Computed values

An In atom (neighbours O at 2.12, 2.12, 2.15, 2.16 and 2.23 Å; nearest metal Zn at 3.19 Å; 3.91 Å from the defect) at an O vacancy with one H 3.8 Å away (charge 0; as H on metal; the missing O was bonded to 1 In and 2 Zn; the metals nearest to the vacant site are Zn at 1.8 Å, In at 1.9 Å, Zn at 2.1 Å, Zn at 2.5 Å and Zn at 3.2 Å) in amorphous InGaZnO4 of low density (5.24 g/cm³) was studied in r²SCAN (remark: a learned potential made the glass; this form is never the stable one in HSE06), where its s-projected atomic spin population (PAW sphere) equals 0.002 electrons, its p-electron spin moment of the atom within its PAW sphere equals 0.001 electrons and its on-site d spin population (PAW sphere) equals 0.001 electrons.

Within HSE06 on r²SCAN geometries, an O atom (neighbours Ga at 1.86 Å (which has 4 O), Ga at 1.88 Å (3 O), Ga at 2.00 Å (5 O); 3.51 Å from the defect) at an O vacancy holding one H (charge 0; as H on metal; the missing O was bonded to 2 In and 2 Ga; nearest metals Ga at 1.8 Å, In at 2.0 Å, In at 2.3 Å, Ga at 2.5 Å and Ga at 3.7 Å) in a-InGaO (In:Ga = 1:2) (remark: a learned potential made the glass; it may ionize in a larger cell; this form is never the stable one in HSE06) is found to have a s-projected atomic spin population (PAW sphere) of 0.005 electrons and a p-electron spin moment of the atom within its PAW sphere of 0.049 electrons.